Simulation summary

formula; space group; case; theory; remark; result
gas-phase dissociative ionization e⁻ + WO2(OMe)2 → WO2(OMe) + OCH3⁺ (rearranged) + 2 e⁻; -; -; ωB97M-V//ωB97X-D3(BJ); not checked against measurements; thermochemical onset at 0 K 11.71 eV
initially bare Mo(110), after adsorbing 4.8 N per nm²; -; reaction 1/2 N2(g) → N(surface), 0.84 nm² cell; RPBE//r²SCAN+rVV10; r2SCAN+rVV10 missed its lab check; "integral reaction energy at this coverage, averaged from zero coverage -1.42 eV; ΔEr averaged over the coverage interval starting at 3.6 nm⁻² and ending at this coverage -1.25 eV"
MoO2Cl2* → MoO2Cl* + Cl* on the Mo/Si-terminated (110) surface of tetragonal MoSi2; -; -; rev-vdW-DF2; it probably has a faster way to split; "transition-state Mo–Cl bond length for the bond being broken 3.23 Å; imaginary frequency of the transition state (magnitude, rigid slab) 73 cm-1; transition-state net Bader charge of the adsorbate -1.65 e; ZPE(TS) − ZPE(reactant state) -0.03 eV"
rutile phase of TiO2; -; (101) film at -0.5% biaxial strain, space group P21/c, the ideal rutile cell's axes, single domain at 0 K and fixed strain; DFT-LDA; "the same calculation in r2SCAN+rVV10 missed its lab check; functionals disagree over twofold along one direction; undoped rutile TiO2 comes out much too soft"; "lowest principal static k-value 173; principal static dielectric constant ε2 (ε1 ≤ ε2 ≤ ε3) 175; highest principal value of the static permittivity tensor 287"
aqueous cleavage of the Si-O bond of Si(C2H5)(OH)2-OSiH3 (a cluster model of a low-k film or a silane's monolayer) by water; -; 3 additional explicit water molecules, pure water, associative mechanism; ωB97M-V/SMD//B3LYP-D4; this method missed its lab check; "electronic energy change on forming the reactant complex from the isolated reactants -39.9 kJ mol⁻¹; E_elec rel. to isolated reactants (TS1, Si-O formation, 2 × H transfer) 45.9 kJ mol⁻¹; electronic energy of the intermediate (IM, adduct) relative to the separated-reactant asymptote 41.9 kJ mol⁻¹; electronic energy of the second transition state (Si–O bond breaking with hydrogen transfer) with respect to the isolated reactants 49.4 kJ mol⁻¹; electronic energy of the exit-channel complex relative to the separated-reactant asymptote -24.8 kJ mol⁻¹"
GaP (gallium monophosphide); -; yttrium incorporated on the gallium sublattice, zero net charge; PBEsol (partly with r²SCAN force constants) + T-matrix and Boltzmann transport; "the same calculation in r2SCAN missed its lab check; from a small supercell, whose images affect the defect strongly"; "number density of defects degrading the 300 K lattice thermal conductivity by 10% 9e+17 cm^-3; number density of defects degrading the 300 K lattice thermal conductivity by 50% 2.3e+19 cm^-3"
a-InGaZnO (In:Ga:Zn = 5:1:3); -; Zn atom (bonded to 4 O at 1.96 to 2.07 Å), pristine, quenched model 3; HSE06 on r²SCAN geometries; "such values missed their lab check; a learned potential made the glass"; ⁶⁷Zn C_Q 11.8 MHz
polar orthorhombic (Pca21) HfO2 with Si on 6.25% of the cation sites; -; clamped to the polar phase's (001) plane at -2% biaxial strain, in its own lowest orientation, one quasi-random Hf30Si2O64 cell; HSE06 on r²SCAN+rVV10 geometries; not checked against measurements; "HOMO energy relative to the polar Pca2_1 film, anion-aligned 0.00 eV; anion-aligned conduction band edge, with the polar Pca21 film's conduction band edge as zero 0.00 eV"
a-InGaO (In:Ga = 3:1); -; "O atom (bonded to 4 In; 3.52 Å from the defect) at an O vacancy (charge +2; the missing O was bonded to 1 In and 2 Ga; nearest metals Ga at 2.1 Å, In at 2.3 Å, Ga at 2.8 Å, In at 3.4 Å and Ga at 3.4 Å)"; LAK on r²SCAN geometries; "such values missed their lab check; a learned potential made the glass; includes a lasting rearrangement of the glass"; ¹⁷O quadrupolar coupling constant C_Q 3.58 MHz
CH3C(CH3)CHC(CH3)CH3 on Ru(0001); -; -; RPBE//rev-vdW-DF2; "the same calculation in rev-vdW-DF2 missed its lab check; some starts fell apart, so it may be short-lived"; E_form using CH4 gas and H2 gas as references 6.76 eV
the reaction C2H4* → CH2CH* + H* on Si-terminated CoSi2(111); -; -; harmonic transition-state theory on RPBE//rev-vdW-DF2; -; "log10(k1/s⁻¹), forward step, T = 200 °C 4.0; log10(k1/s⁻¹), forward step, T = 300 °C 5.5; log10(k1/s⁻¹), forward step, T = 400 °C 6.6; 300 °C reverse rate constant per site at unit coverages, log10(k/s⁻¹) 3.6; log10 of the reactive sticking coefficient at 300 °C -11.0"
the gas-phase dissociative electron attachment e⁻ + V(OMe)3 → V(OMe)2⁻ + OCH3; -; -; ωB97M-V//ωB97X-D3(BJ); not checked against measurements; thermochemical onset at 0 K 2.96 eV
amorphous SiO2 with 4.1 Si-CH3 per nm²; -; etch step (*O)2Si(CH3)2 + HF(g) → (*O)2SiF(CH3) + CH4(g) (HF replacing CH3), at the Si that starts bonded to O at 1.64, O at 1.65, C at 1.84 and C at 1.85 Å, whose 1.84 Å bond breaks, 1.45 nm² cell; HSE06-D3(BJ)//r²SCAN+rVV10; "may include the release of crowding strain; one patch of a glass that a learned potential made; one site of one small amorphous model"; "calculated electronic gap of the thin product slab (surface states included, no gas-phase products present) 7.39 eV; vacuum-referenced energy of the slab's highest occupied state after reaction and desorption of any volatile product -8.39 eV; vacuum-referenced energy of the slab's lowest unoccupied state after reaction and desorption of any volatile product -1.00 eV"
ZrSiO4 (zirconium(IV) silicate); I4_1/amd, no. 141; vacancy on the oxygen sublattice, charge -1, spin 1/2, about Cs symmetry, nucleus: O with 1 Si at 1.61 Å and 2 Zr at 2.21 to 2.26 Å, 2.26 Å from the atom with the most spin; r²SCAN on HSE06 geometries; the sign means little, as η is near 1; ¹⁷O CQ 2.53 MHz
gaseous Mn(allyl)2; -; -; r²SCAN-D4//PBE0-D3(BJ); a ground state's spin is unsure; energy of the sextet relative to the quartet 27.6 kJ/mol
zincblende SiGe; F-43m, no. 216; hydrogen at an interstitial site, ordered alloy phase, net charge +1, trigonal (C3v) defect symmetry; PBEsol at r²SCAN's lattice; -; H–Si bond length at the defect (64-site supercell, single k-point) 1.576 Å
perovskite BaTiO3 with 1 Ge for Ti in 8 formula units; -; stress-free, space group R3m; r²SCAN+rVV10; not checked against measurements; "fraction of O character at the top of the valence band 0.99; fraction of Ti character at the bottom of the conduction band 0.90; fraction of O character at the bottom of the conduction band 0.09"
Cu (copper); Fm-3m, no. 225; slip by 1/6[11-2] on the (111) plane, 3% out-of-plane compression, with work against the resulting constant stress counted in the energy; LDA on r²SCAN geometries; not checked against measurements; "unstable stacking fault energy γ_usf with relaxation only normal to the slip plane 259 mJ/m²; generalized stacking fault energy (GSFE) at the end of the slip path, relaxed only normal to the fault plane 62.4 mJ/m²"
gaseous B(SiH3)3⁺; -; doublet, rearranged, cation of: tris(silyl)borane; ωB97X-D3(BJ); -; "Hirshfeld charge q(B) -0.15 e; integrated spin density on the B atom (Hirshfeld partitioning) 0.40"
5-layer stack of WSe2 in AbA CaC AbA CaC AcA stacking; -; stacking order: bottom → top, anions: uppercase; r²SCAN+rVV10; not checked against measurements; "E_VBM(Γ) − E_vac (top side) -5.043 eV; layer-projected weight of the valence band maximum (VBM) on layer 1 from the bottom 6 %; layer-projected weight of the valence band maximum (VBM) on layer 2 from the bottom 26 %; layer-projected weight of the valence band maximum (VBM) on layer 3 from the bottom 41 %; layer-projected weight of the valence band maximum (VBM) on layer 4 from the bottom 23 %; layer-projected weight of the valence band maximum (VBM) on layer 5 from the bottom 4 %"
gaseous V(OiPr)3; -; name: triisopropoxovanadium; ωB97M-V without VV10//ωB97X-D3(BJ); not checked against measurements; average static electronic dipole polarizability 24.1 Å^3
C2H4(a) → CH2CH(a) + H(a) on the Co(0001) facet; -; -; rev-vdW-DF2; this method missed its lab check; "reaction barrier measured from the adsorbed reactant 0.52 eV; ETS − E(gas-phase reactant) -0.63 eV"
reaction Ir(PH3)(g) + e⁻ → Ir⁻(g) + PH3(g); -; -; r²SCAN-D4//ωB97X-D3(BJ); not checked against measurements; thermochemical onset at 0 K 0.69 eV
gaseous HfCl2(NH3)⁻; -; doublet, anion of: amminedichlorohafnium; ωB97X-D3(BJ); -; "Hirshfeld charge q(Hf) -0.26 e; least positive Hirshfeld partial charge among the chlorine atoms -0.41 e; Hirshfeld charge of the most positive chlorine atom -0.37 e; sum of Hirshfeld atomic charges over the NH3 ligand 0.03 e; integrated spin density on the Hf atom (Hirshfeld partitioning) 0.97; Hirshfeld spin population per Cl atom 0.01"
Ga2O3 with an amorphous structure; -; "O atom (bonded to 3 Ga; 3.65 Å from the defect) at an O vacancy (charge +2; the missing O was bonded to 3 Ga; nearest metals Ga at 2.4 Å, Ga at 2.4 Å, Ga at 3.0 Å, Ga at 3.2 Å and Ga at 3.5 Å)"; HSE06 on r²SCAN geometries; "such values missed their lab check; a learned potential made the glass; includes a lasting rearrangement of the glass"; ¹⁷O quadrupolar coupling constant C_Q 4.64 MHz
gaseous 2-butyne; -; "C atom (bonded to 3 H and C; one of 2 alike), isolated, in vacuum"; r²SCAN on r²SCAN+rVV10 geometries; -; "ground-state Bader charge of C 0.14 e; C Bader charge (core-hole state, incl. hole charge) -1.10 e"
the gas-phase reaction ZnH(iBu) → ZnH + iBu; -; -; PBE0-D3(BJ); the same calculation in ωB97M-V missed its lab check; "DH_298 (bond dissociation enthalpy) 277.0 kJ mol⁻¹; ΔrS(298 K, 1 bar) 166 J/(mol K)"
a-HfO2 (6.7 OH/nm²); -; "reaction [C2H5O]* + Ru(EtCp)2 → EtCp* + [C2H5O]Ru(EtCp) (Ru(EtCp)2 = bis(ethylcyclopentadienyl)ruthenium) at a full inhibitor layer of ethanol (bound by EtOH + OH* → C2H5O* + H2O; 5.9 per nm²), less one molecule per cell,, supercell area 1.19 nm², p_gas = 10 Pa"; transition-state theory on HSE06-D3(BJ)//r²SCAN+rVV10; "not checked against measurements; from a constrained structure, not a true saddle; one patch of a glass that a learned potential made; the final products' energy is unknown; with estimated vibrations"; "log10 of the net rate per site in s⁻¹ at 150 °C, ignoring competing reactions -59.2; log10 of the net rate per site in s⁻¹ at 250 °C, ignoring competing reactions -48.3; log10 of the net rate per site in s⁻¹ at 350 °C, ignoring competing reactions -40.8"
β-Si3N4(0001) slab terminated by 6.0 NH2 and 6.0 NH per square nanometer of surface; -; "N atom (in C6H19HfN4; bonded to H, N and Hf; accepting an H bond from N) of the adsorbed product of the step N-Hf(NEtMe)3* + N2H4 → N-Hf(NEtMe)2(NHNH2)* + HNEtMe (earlier: Hf(NEtMe)4 binds at N-H and loses NEtMe as HNEtMe), at a coverage of 0.67/nm²"; HSE06 ΔSCF on r²SCAN+rVV10 geometries; "its lab check passed, but had no case like this; the product may have lower forms"; "N 1s core-electron binding energy (CEBE) from the adsorbate-free substrate's vacuum level on a scale anchored to one measured line 402.11 eV; N 1s chemical shift referenced to the substrate's own N 1s line 1.67 eV"
HfO2 (monoclinic, (001) orientation) between TiN(111) electrode layers; -; "O atom (bonded to 3 Hf at 1.99 to 2.11 Å; 3.3 Å into the monoclinic HfO2(001) from the electrode's outer plane) in a stack"; PBEsol ΔSCF on r²SCAN geometries; "atoms' shifts narrowly missed their lab check; one small model of the interface; the oxide's binding energies are probably too high"; O 1s BE (vs. EF, calibrated to one measured line) 531.37 eV
V_O–2H complex near the interface of a-Al2O3 on a-InGaZn4O7; -; in the amorphous InGaZn4O7, 6.4 Å away from interface 1; TASK; "one site in one model; a metastable level in HSE06; the glass itself may hold the carrier; the passivant doesn't stay bonded at the defect; includes a wider rearrangement of the stack; the same calculation in HSE06 missed its lab check"; +4/+3 trap level above the valence band edge of amorphous InGaZn4O7 2.02 eV
aqueous Ga–N cleavage intermediate of Ga(OH)2(H2O)-NH2 (cluster model for GaN) with HCl as the attacking reagent; -; "3 further explicit waters, etchant at 1 mol/L, its parts already together, a path on which the metal first binds the new group; at this point: with the bond whole and a new group other than water on the metal"; ωB97M-V/SMD//B3LYP-D4; -; "Wiberg bond index of the Ga–N bond to the leaving group 0.50; IAO-derived charge of the gallium center 1.23 e; IAO atomic charge on the departing N atom -0.79 e; Wiberg bond index of the newly formed Ga–Cl bond 0.84"